DFT results

We ran DFT-PBEsol on La2Rh4GaAl3 (P-4m2) and found that its bulk modulus B0 is 123 GPa. When PbGe5 (P21/m) is calculated with MACE-MPA-0 (machine-learned potential), the bulk modulus B0 is 54 GPa. We ran DFT-PBEsol on Y4Ru4Ga (C2/m, No. 12) (on the lattice of Y4Co4Ga) and found that its bulk modulus B0 is 144 GPa. When NiAu2 (C2/m, No. 12) is calculated with MACE-MPA-0 (machine-learned potential), the bulk modulus B0 is 144 GPa. When Nb5Co2 (I4/mmm) is calculated with DFT-PBEsol, the bulk modulus B0 is 196 GPa. When Fe2WCSn (P4/mmm, No. 123) (on the lattice of Fe2CrCSn) is calculated with DFT-r2SCAN, the bulk modulus B0 is 254 GPa. When RuNi5Si6 (Pmm2, No. 25) is calculated with DFT-r2SCAN, the bulk modulus B0 is 198 GPa. We ran DFT-r2SCAN on Hf3Pd (Pm-3n) and found that its bulk modulus B0 is 136 GPa. We ran DFT-PBEsol on HgSn2Se3 (I4/mmm) and found that its bulk modulus B0 is 59 GPa. When LiNbPtZn (F-43m) is calculated with N12, the bulk modulus B0 is 157 GPa. We ran PET-MAD-S 1.6+D3(BJ) (machine-learned potential) on CaBi2S4 (R-3m, No. 166) and found that its bulk modulus B0 is 39 GPa. When Pb2SnMgTe4 (C2/m, No. 12) is calculated with SevenNet-l3i5 (machine-learned potential), the bulk modulus B0 is 38 GPa. We ran SevenNet-0 (machine-learned potential) on MnCo2PtNi4 (P4/mmm) and found that its bulk modulus B0 is 214 GPa. We ran WC on BaSnV2O8 (P-3m1, No. 164) and found that its bulk modulus B0 is 80 GPa. When Cu2Te (Cmcm) is calculated with r²SCAN+D3(BJ), the bulk modulus B0 is 31 GPa. We ran DFT-r2SCAN on NbIrGe (P-42m, No. 111) and found that its bulk modulus B0 is 188 GPa. When Hf4N5 (C2/m, No. 12) is calculated with MACE-MPA-0 (machine-learned potential), the bulk modulus B0 is 203 GPa. We ran PET-OMAD-S (machine-learned potential) on AgBiSiSe4 (P1, No. 1) and found that its bulk modulus B0 is 24 GPa. We ran DFT-PBEsol on ZnSc2SnO6 (R3, No. 146) and found that its bulk modulus B0 is 169 GPa. We ran PET-OMat-S (machine-learned potential) on TiCuFeAl (F-43m) and found that its bulk modulus B0 is 132 GPa. We ran DFT-PBEsol on Cs2CeBr6 (P-3m1) (on the lattice of Cs2CeCl6) and found that its bulk modulus B0 is 29 GPa. We ran EAM (force field) on Ta4Mo3 (R3m, No. 160) and found that its bulk modulus B0 is 220 GPa. We ran SevenNet-0 (machine-learned potential) on Na2SO3 (disodium sulfite) (P21/c, No. 14) and found that its bulk modulus B0 is 31 GPa. When WVO4 (I41md, No. 109) is calculated with MACE-MPA-0 (machine-learned potential) (remark: doubtful: it relaxed to a cell whose proportions differ from the given one's by over 8%), the bulk modulus B0 is 175 GPa. When TaW4MoN6 (P-6m2, No. 187) is calculated with PET-MAD-S 1.6 (machine-learned potential), the bulk modulus B0 is 312 GPa. We ran DFT-r2SCAN on IrCo3Ni2 (Amm2, No. 38) and found that its bulk modulus B0 is 239 GPa. When Cs2KAsF6 (Fm-3m) is calculated with PET-MAD-S 1.6 (machine-learned potential), the bulk modulus B0 is 36 GPa. When MnPtPd2 (P4/mmm, No. 123) is calculated with DFT (LDA), the bulk modulus B0 is 225 GPa. We ran MACE-MPA-0 (machine-learned potential) on Cd8SeTe7 (Pmm2) (on the lattice of Hg8SeTe7) and found that its bulk modulus B0 is 32 GPa. We ran DFT-HSE06 on Au5Al (P4/mmm, No. 123) (remark: doubtful: it relaxed to a cell whose proportions differ from the given one's by over 8%) and found that its bulk modulus B0 is 142 GPa. When Nb4Pd3 (P6/mmm, No. 191) is calculated with PET-MAD-S 1.6 (machine-learned potential), the bulk modulus B0 is 191 GPa. When CrFe5Al2 (I4/mmm) is calculated with DFT-r2SCAN (remark: doubtful: it relaxed to a cell whose proportions differ from the given one's by over 8%), the bulk modulus B0 is 153 GPa.